Calculated properties

r2SCAN+rVV10 run on a free-standing (112) film of 8 cation layers cut from tetragonal (P42/nmc) HfO2, indexed on a 3.6 × 3.6 × 5.2 Å cell, with 3 × (O replaced by NH) on each face per 36 Å² cell (remark: not checked against measurements; sensitive to the arrangement of H; the k-mesh can miss a band edge) finished: electron affinity (from the bulk band edge, mean of both faces) = 0.34 eV
r2SCAN+rVV10 run on free-standing (100) slab of polar orthorhombic (Pca21) Hf0.5Zr0.5O2 with 6 cation layers, clean slab, biaxial strain of -3%, polar axis along c, alternating Hf/Zr layers (remark: not checked against measurements; the k-mesh can miss a band edge) finished: electron affinity (from the bulk band edge, polarization's positive face) = 3.42 eV, electron affinity (from the bulk band edge, polarization's negative face) = 3.60 eV